Calculated properties

bromine-doped CdTe (F-43m) with a dopant concentration of 2.3×10²⁰ atoms/cm³ (1.56% of the tellurium replaced), periodic array of neutral dopants, at the undoped r2SCAN+rVV10 lattice, no spin-orbit coupling / r2SCAN (remark: not checked against measurements) / cell volume times rms matrix element of the dopant potential between conduction states separated by 0.42 Å⁻¹ and lying 0.82 eV from the band edge: 180 eV Å³
ZnSe (F-43m) with Br on 3.12% of the Se sites (6.9×10²⁰ cm⁻³), periodic array of neutral dopants, at the undoped r2SCAN lattice, no spin-orbit coupling / HSE06 on r2SCAN geometries (remark: not checked against measurements) / cell volume times rms matrix element of the dopant potential between conduction states separated by 0.55 Å⁻¹ and lying 1.38 eV from the band edge: 21 eV Å³
MgZnO₂ (Pmc21) with 3.12% of the O sites occupied by Cl (1.3×10²¹ cm⁻³), ordered alloy, periodic array of neutral dopants, site beside 2 Mg and 2 Zn, at the undoped r2SCAN lattice, site symmetry m, no spin-orbit coupling / r2SCAN (remark: not checked against measurements; another form is close in energy, and other methods may prefer it) / cell volume times rms matrix element of the dopant potential between conduction states separated by 0.74 Å⁻¹ and lying 1.26 eV from the band edge: 17 eV Å³
β-phase Ga₂O₃ (C2/m) at a doping level of 3.2×10²¹ cm⁻³ (V substituting for 8.33% of the Ga atoms), periodic array of neutral dopants, site beside 6 O, at the undoped r2SCAN lattice, no spin-orbit coupling / HSE06 on r2SCAN geometries (remark: not checked against measurements) / cell volume times rms matrix element of the dopant potential between conduction states separated by 0.87 Å⁻¹ and lying 1.74 eV from the band edge: 23 eV Å³
Zn2SnO4 (P4122) with Zr on 6.25% of the Sn sites (7.7×10²⁰ cm⁻³), periodic array of neutral dopants, at the undoped r2SCAN lattice, no spin-orbit coupling / LAK on r2SCAN geometries (remark: not checked against measurements) / cell volume times rms matrix element of the dopant potential between conduction states separated by 0.63 Å⁻¹ and lying 1.11 eV from the band edge: 55 eV Å³
Zn-site-doped ZnO (P63mc, [As]/([As]+[Zn]) = 2.78%, N_As = 1.2×10²¹ cm⁻³), periodic array of neutral dopants, at the undoped r2SCAN lattice, site symmetry m, no spin-orbit coupling / LAK on r2SCAN geometries (remark: not checked against measurements; another form is close in energy, and other methods may prefer it) / cell volume times rms matrix element of the dopant potential between conduction states separated by 0.60 Å⁻¹ and lying 1.05 eV from the band edge: 140 eV Å³
iodine-doped cubic ZnS (space group F-43m), 1.56% S-site substitution, 4.0×10²⁰ cm⁻³, periodic array of neutral dopants, at the undoped r2SCAN lattice, no spin-orbit coupling / TASK on r2SCAN geometries (remark: not checked against measurements) / cell volume times rms matrix element of the dopant potential between conduction states separated by 0.51 Å⁻¹ and lying 0.81 eV from the band edge: 92 eV Å³
4H-SiC (P63mc) with Pb on 1.56% of the Si sites (7.6×10²⁰ cm⁻³), periodic array of neutral dopants, site beside 4 C (hexagonal), at the undoped r2SCAN lattice, site symmetry 3m, no spin-orbit coupling / LAK on r2SCAN geometries (remark: not checked against measurements; another form is close in energy, and other methods may prefer it) / cell volume times rms matrix element of the dopant potential between conduction states separated by 1.18 Å⁻¹ and lying 0.00 eV from the band edge: 20 eV Å³